WNi3Pd (space group #8) / r2SCAN / average distance d_avg from Pd to the 12 nearest atoms 2.608 Å / average distance d_avg from Ni to the 12 nearest atoms 2.588 Å
Ga8P4As3Sb (space group P3m1) / HISS+SOC / calculated VBM–CBM gap 0.48 eV
SOI2 (space group #11), lattice parameters set to SOBr2 values / r2SCAN+D3(BJ) (remark: without LO-TO splitting) / highest-frequency Γ mode without LO–TO splitting 1176 cm^-1
Ag2ZnSiS2Te2 (space group #5) / PBEsol / G_Hill 17.69 GPa / isotropic Young's modulus in the Voigt–Reuss–Hill (VRH) scheme 48.00 GPa / ν (Hill average) 0.356 / longitudinal sound velocity vl (polycrystalline) 3.823 km/s / isotropic aggregate VS 1.805 km/s
TeSe2 (space group #12), (100) plane strained biaxially by -1.5% / rev-vdW-DF2 / calculated smallest valence-to-conduction band gap at the same k-point 0.858 eV
FrCsAgTlCl6 (space group #216) / HSE06 / calculated VBM–CBM gap 0.78 eV
Ni2In2Sb (space group P-3m1), on the lattice of Au2In2Sb / r2SCAN+rVV10 / calculated VBM–CBM gap 0.00 eV
Ag10InSn (space group #12) / vdW-DF3-opt2 / calculated VBM–CBM gap 0.00 eV
Zr8CN (space group #225) / SevenNet-l3i5 (machine-learned potential) / ΔEf -0.51 eV per atom
Cu2CdPbS2Te2 (space group #42), under 2 GPa pressure / r2SCAN+rVV10 / cell volume per atom 25.1 A^3/atom
ZrIr2Ga (space group I4/mmm), on the lattice of TiIr2Ga / MACE-MPA-0 (machine-learned potential) / lowest zone-center optical phonon frequency (negative if imaginary) 127.4 cm^-1
MgTi2Cr (space group #123), lattice parameters set to MgTi2Mo values / HSE06 / N(E) within ~0.2 eV of EF 0.448 states/eV per atom / average electron speed at the Fermi level 2.048 10⁵ m/s
SrAg2SiS4 (space group #23) / HSE06 / lowest zone-center optical phonon frequency (negative if imaginary) 20.39 cm^-1
NbVN2 (space group #25), (1,1) superlattice / rMS-RPBEl / N(E) within ~0.4 eV of EF 0.170 states/eV per atom
AlB3P2As2 (space group Cmm2) / PET-OMat-S (machine-learned potential) / lowest zone-center optical phonon frequency (negative if imaginary) 154.8 cm^-1
MgLaNi2Si2 (space group #164) / GAM / N(E) within ~0.2 eV of EF 0.627 states/eV per atom
SrCa3Hg2Ge2 (space group #115) / MACE-MPA-0 (machine-learned potential) / bulk modulus B0 37 GPa
Cs3BrI2 (space group #164) / HSE06 / mass density 3.610 g/cm3 / average distance from each atom to its closest neighbor 3.804 Å / a 5.409 Å / unit cell dimension c 13.30 Å / mean distance d_avg of the 6 nearest atoms from the Cs site 3.831 Å
ZnMoO4 (space group #88) / rVV10 / lowest zone-center optical phonon frequency (negative if imaginary) -41.35 cm^-1
Mg2ScAg (space group #123) / LDA (remark: doubtful: it includes the strain energy of another functional's geometry) / mixing enthalpy with respect to Pm-3m MgSc and Pm-3m MgAg 13.37 meV/atom
MnPt7 (space group Fm-3m) / HSE06 (remark: not the ground state) / lowest zone-center optical phonon frequency (negative if imaginary) 85.26 cm^-1
Ti2Sn (space group I4/mmm) / r2SCAN / N(E) within ~0.2 eV of EF 1.082 states/eV per atom / average electron speed at the Fermi level 1.886 10⁵ m/s / direction-averaged Drude plasma frequency 2.659 eV / intraband plasma frequency ωp (E ∥ ab) 2.405 eV / bare c-axis plasma frequency ωp,c 3.106 eV / mean ρ0 × λ over crystal directions 16.65 10⁻¹⁶ Ω m²
BaMoN2 (space group #129), lattice parameters set to BaSnN2 values / r2SCAN / average distance from each atom to its closest neighbor 2.176 Å / mean distance d_avg of the 5 nearest atoms from the Mo site 2.102 Å
Na2Li2SnO4 (space group #12) / r2SCAN+D3(BJ) / mean electronic dielectric constant ε∞ 2.953 / direction-averaged n(0) 1.718